## midway stacking between AbBcBbA BcCaCcB and AbBcBbA CaAbAaC of a parallel WSi2N4 bilayer, strain: +4% biaxial, stacking order: bottom → top, anions: uppercase
optB86b-vdW results
remark: not checked against measurements
total energy relative to AbBcBbA BcCaCcB stacking: 16.63 meV per unit cell
d_int (distance between the layers' facing atomic planes): 3.065 Å